Calculated properties

Formula & Space group & Case & Method & Remark & Result \\
\hline
spinel CdAl$_2$O$_4$ & No. 227 & -0.8% [001] uniaxial strain & GLLB-SC & - & electron band mass 0.37 m0 \\
HfSiCSn & No. 156 & - & DFT-PBEsol & - & DOS near E$_F$ (about ±0.4 eV) 0.548 states/eV per atom \\
Pd$_2$CrO$_4$ & No. 227 & - & DFT (r2SCAN) & - & maximum atom-resolved spin moment 3.220 μ_B \\
Ni$_6$Ge$_2$P & No. 189 & biaxial ε$_∥$ = +1%, (0001) plane & DFT-PBEsol & - & DOS near E$_F$ (about ±0.2 eV) 0.223 states/eV per atom; E$_{strained}$ − E$_{unstrained}$ 1.400 meV/atom; average in-plane stress (σ$_{xx}$ + σ$_{yy}$)/2 (tensile > 0) 1.449 GPa \\
TiTaRu2 & P4/mmm & - & DFT-PBEsol & - & DOS near E$_F$ (about ±0.2 eV) 0.775 states/eV per atom; average Fermi velocity 3.459 10⁵ m/s \\
WO$_3$ & No. 63 & applied [001]–[100] shear of +1.5% & DFT-PBE & - & mean nearest-neighbour (NN) spacing 1.823 Å; minimum first-shell distance around O 1.794 Å; distance from O to its farthest first-shell neighbor 1.911 Å \\
InGaAs$_2$ & No. 156 & - & SevenNet-l3i5+D3(BJ) (machine-learned potential) & - & VRH shear modulus G 24.42 GPa; polycrystalline Young's modulus (Hill) 63.71 GPa; C$_{11}$ 87.78 GPa; C$_{12}$ 37.91 GPa; C$_{13}$ 35.30 GPa; C$_{33}$ 96.34 GPa \\
MgLu2TiO6 & P4/mmm & on the lattice of MgLa2TiO6 & DFT-PBEsol & doubtful & electron band mass 0.59 m0 \\
MgPbO2 & Amm2 & - & PBE+D3(BJ) & - & reciprocal of the direction-averaged inverse hole effective mass 0.728 m0 \\
K$_2$Ag$_2$SeTe & No. 99 & biaxial ε$_∥$ = -1%, (001) plane & DFT-PBEsol & - & lattice strain Δd/d$_0$ of the (001) planes 0.981 % \\
delta-TiH2 & Fm-3m & - & DFT-PBEsol & - & DOS near E$_F$ (about ±0.2 eV) 0.563 states/eV per atom; average Fermi velocity 1.947 10⁵ m/s \\
LiCaMg$_2$ & No. 123 & biaxial ε$_∥$ = +3.6%, (001) plane & DFT-PBEsol & without LO-TO splitting & ω$_{max}$(Γ) 298 1/cm \\